Calculations on AgAl4 in P-6m2 with DFT (r2SCAN) yield a density of states N(E) averaged over approximately EF ± 0.4 eV of 0.337 states/eV per atom.